Calculated properties

Crystal & Space group & Case & Functional & Remark & Top optical phonon [cm-1] \\
\hline
GeSiW & P3212, #153 & +1.5% uniaxial strain along [0001], other dimensions held & MACE-MPA-0 (machine-learned potential) & without LO-TO splitting & 309 \\